First-principles data

[DFT (PBE)] TiTaAl2 (space group P3m1), +2.4% biaxial strain in the (0001) plane: theoretical band gap = 0.00 eV
[DFT (PBEsol)] IrPtSi2 (space group P21/m), +1.5% biaxial strain in the (010) plane: theoretical band gap = 0.00 eV
[DFT (PBEsol)] AlNaTe2 (space group I4/mcm), +4.5% [100] uniaxial strain: theoretical band gap = 1.29 eV
[optB88-vdW] ordered Hf0.5Zr0.5Se2 (space group P-3m1): theoretical band gap = 0.41 eV
[GLLB-SC] Ga2AlInO6 (space group R3): theoretical band gap = 4.49 eV
[DFT (PBEsol)] ZnMgGeO4 (space group Imma), +2% [100] uniaxial strain: theoretical band gap = 1.78 eV
[HSEsol] Ga3GdO6 (space group Cm), same cell size and shape as InGa3O6: theoretical band gap = 3.56 eV
[DFT (PBE)] zinc-blende GaP (space group F-43m): theoretical band gap = 1.56 eV; vs measured: band gap = 2.25 eV (zincblende, indirect)
[PBE0@PBE] GaInO3 (space group R3c), shear strain of +5.4% between the [1-100] and [11-20] directions: theoretical band gap = 3.95 eV; vs measured: unstrained GaInO3 (β-Ga2O3 type, C2/m): band gap = 3.3 eV (approximate)
[LAK] InAgSeS (space group I212121): theoretical band gap = 0.95 eV
[HSE06@PBE] Ga3Ru (space group P42/mnm): theoretical band gap = 0.85 eV
[DFT (PBEsol)] thorutite (thorium titanate), +3% axial strain along [001] at fixed cross-section: theoretical band gap = 2.98 eV
[HSE06@PBE] LaBa2SbO6 (space group C2/m), at 3 GPa: theoretical band gap = 6.09 eV
[HSE06@PBE] SiO2 (space group P6222), +1% biaxial strain in the (10-10) plane: theoretical band gap = 7.47 eV; vs measured: unstrained SiO2 (amorphous): band gap = 9.3 eV (photoconductivity)
[DFT (PBE)] BiNaO2 (space group P21/m): theoretical band gap = 1.46 eV
[optB88-vdW] SnTiSe4 (space group P2/m), under biaxial strain of -3% in the (100) plane, other dimensions fixed: theoretical band gap = 0.00 eV
[HSE06@PBE] willemite-II silicon nitride (space group I-43d), +3% (001) biaxial strain: theoretical band gap = 5.23 eV; vs measured: unstrained Si3N4 (amorphous): band gap = 5.0 eV (stoichiometric)
[SCAN] ordered TlCl0.5I0.5 (space group Amm2): theoretical band gap = 1.82 eV
[hybrid DFT (HSE06)] YSc2N3 (space group P-3m1), +0.8% uniaxial strain along [1-100] (remark: doubtful: the step to a band edge, which was taken from another method's bands, may not hold here): theoretical band gap = 0.90 eV
[DFT (PBEsol)] Mg3ScGaO6 (space group R3m), +1.5% shear strain between [1-100] and [0001]: theoretical band gap = 2.69 eV
[HSE06@PBE] Ta3N5 (space group Cmcm), -3.6% biaxial strain in the (001) plane: theoretical band gap = 2.19 eV
[LDA (VWN)] GaBNAs (space group P-6m2), at 0.5 GPa (remark: doubtful: the gap is so narrow that the bands may be crossed or inverted): theoretical band gap = 0.06 eV
[hybrid DFT (HSE06)] Zr2BaPbO6 (space group P4/mmm), +2% [100] uniaxial strain: theoretical band gap = 4.53 eV
[HSE06@PBE] NbTaLi2O6 (space group R-3), +2% (10-10) biaxial strain: theoretical band gap = 4.58 eV